[r²SCAN] amorphous In-Zn-O with In:Zn = 1:2, O atom (bonded to 1 In and 2 Zn; 3.73 Å from the defect) at interstitial H (charge -1; as a hydroxyl; nearest metals Zn at 2.3 Å, In at 2.4 Å, Zn at 2.5 Å, Zn at 2.6 Å and In at 3.1 Å) (remark: not checked against measurements; a learned potential made the glass; it may ionize in a larger cell; metals trap two of the electrons, and in HSE06 such forms are almost never as stable as charge +1; includes a lasting rearrangement of the glass; without the cell's charged background, about 0.2 eV higher per unit of positive charge; with the core hole its sign may differ): initial-state contribution to the O 1s binding energy shift from the average over O atoms in the defect-free film = -0.36 eV, ΔEB(O 1s, initial state) with respect to the same site in the defect-free cell = -0.15 eV
[r²SCAN] amorphous In-Zn-O with In:Zn = 5:1, O atom (neighbours In at 2.08 Å (which has 4 O), In at 2.20 Å (5 O), In at 2.23 Å (5 O), In at 2.23 Å (6 O); 2.69 Å from the defect) at an O vacancy holding one H (charge +1; as H on metal; the missing O was bonded to 2 In and 2 Zn; nearest metals Zn at 1.9 Å, In at 2.2 Å, In at 2.3 Å, Zn at 2.7 Å and In at 3.8 Å) (remark: not checked against measurements; a learned potential made the glass; without the cell's charged background, about 0.2 eV higher per unit of positive charge; with the core hole its sign may differ): initial-state contribution to the O 1s binding energy shift from the average over O atoms in the defect-free film = 0.30 eV, ΔEB(O 1s, initial state) with respect to the same site in the defect-free cell = 0.42 eV
[r²SCAN] amorphous In-Ga-Zn-O (In:Ga:Zn = 4:2:3), O atom (bonded to 2 In, 1 Ga and 1 Zn; 2.54 Å from the defect) at an O vacancy with one H 3.7 Å away (charge -1; as H on metal; the missing O was bonded to 1 In, 1 Ga and 2 Zn; the metals nearest to the vacant site are Zn at 1.6 Å, In at 2.0 Å, In at 2.2 Å, Zn at 2.3 Å and Ga at 3.0 Å) (remark: not checked against measurements; a learned potential made the glass; it may ionize in a larger cell; metals trap two of the electrons, and in HSE06 such forms are almost never as stable as charge +1; without the cell's charged background, about 0.2 eV higher per unit of positive charge; with the core hole its sign may differ): initial-state contribution to the O 1s binding energy shift from the average over O atoms in the defect-free film = 0.23 eV, ΔEB(O 1s, initial state) with respect to the same site in the defect-free cell = 0.32 eV
[r²SCAN] amorphous In-Ga-Zn-O (In:Ga:Zn = 5:1:6), O atom (bonded to 3 In and 1 Ga; 3.58 Å from the defect) at interstitial H (charge +1; as a hydroxyl; nearest metals In at 2.6 Å, Zn at 2.7 Å, In at 2.8 Å, In at 2.8 Å and Ga at 2.9 Å) (remark: not checked against measurements; a learned potential made the glass; without the cell's charged background, about 0.2 eV higher per unit of positive charge; with the core hole its sign may differ): initial-state contribution to the O 1s binding energy shift from the average over O atoms in the defect-free film = 0.47 eV, ΔEB(O 1s, initial state) with respect to the same site in the defect-free cell = -0.04 eV